With a calculation of effective masses (r2SCAN on HSE06's structure, without spin-orbit coupling), we obtain for In8Ga16AsN23 (Pm) a mean hole effective mass m_h* of 0.97 m0, a lowest hole effective mass in any crystal direction of 0.35 m0, a highest hole effective mass in any crystal direction of 11.14 m0, a DOS effective mass m_d* for holes of 2.21 m0, a splitting between the top two valence bands at the VBM of 0.17 eV and a minimum splitting between the top two valence bands near the VBM of 0.09 eV.
Calculations on SrPr2Sc2O7 (P21) with r2SCAN+rVV10, without spin-orbit coupling, averaged at 300 K, over all directions yield a mean hole effective mass m_h* of 5.11 m0.
Calculations on TlGa2(BO3)3 (Cc) with r2SCAN+rVV10, averaged at 300 K yield a mean hole effective mass m_h* of 3.86 m0.
Calculations on NaCl-type barium oxide with r2SCAN, averaged at 300 K, over all directions yield a mean hole effective mass m_h* of 1.05 m0.
With r2SCAN+rVV10, without spin-orbit coupling, averaged at 300 K, over all directions, we obtain for Li6MgTe4 (R-3m) a mean hole effective mass m_h* of 0.67 m0.
With r2SCAN+rVV10, without spin-orbit coupling, averaged at 300 K, over all directions, we obtain for BN (boron nitride) (R3m, rhombohedral) a mean hole effective mass m_h* of 0.92 m0.
With r2SCAN+rVV10, averaged at 300 K, we obtain for Ga3Al2O6(AsO4) (R-3, rhombohedral) a mean hole effective mass m_h* of 6.32 m0.
Calculations on LiCaTeI (P-3m1, trigonal) with r2SCAN+rVV10, without spin-orbit coupling, averaged at 300 K, over all directions yield a mean hole effective mass m_h* of 1.19 m0.
Calculations on Dy6H8O3Cl4 (P3m1, trigonal) with r2SCAN+rVV10, averaged at 300 K yield a mean hole effective mass m_h* of 0.36 m0.
With r2SCAN+rVV10, averaged at 300 K, we obtain for MgSnO2(OH)2 (P21/c, monoclinic) a mean hole effective mass m_h* of 4.92 m0.
With r2SCAN+rVV10, without spin-orbit coupling, averaged at 300 K, over all directions, we obtain for KBiTiO4 (P21/c, monoclinic) a mean hole effective mass m_h* of 3.12 m0.
Calculations on InBrCl2 (C2/m) with r2SCAN+rVV10, averaged at 300 K yield a mean hole effective mass m_h* of 1.84 m0.
Calculations on ScGaTeO6 (P42nm, tetragonal) with r2SCAN+rVV10, averaged at 300 K yield a mean hole effective mass m_h* of 1.81 m0.
With r2SCAN+rVV10, averaged at 300 K, we obtain for GeO2 (germanium dioxide) (Pbca, orthorhombic) a mean hole effective mass m_h* of 2.91 m0.
Calculations on LiZnBeAlS4 (I-4, tetragonal) with r2SCAN, averaged at 300 K, over all directions yield a mean hole effective mass m_h* of 1.07 m0.
With r2SCAN+rVV10, averaged at 300 K, over all directions, we obtain for MgAlSbTe (Pmn21, orthorhombic) a mean hole effective mass m_h* of 0.39 m0.
Calculations on CaSnF6 (P-31c, trigonal) with r2SCAN, averaged at 300 K, over all directions yield a mean hole effective mass m_h* of 33.46 m0.
Calculations on Mg3Be8Al6GeSiN16 (P3m1, trigonal) with r2SCAN, without spin-orbit coupling, averaged at 300 K yield a mean hole effective mass m_h* of 1.91 m0.
With r2SCAN+rVV10, averaged at 300 K, we obtain for Sc2TeO6 (P321) a mean hole effective mass m_h* of 10.40 m0.
With r2SCAN, averaged at 300 K, over all directions, we obtain for Li2SrGeS4 (I-42m, tetragonal) a mean hole effective mass m_h* of 0.93 m0.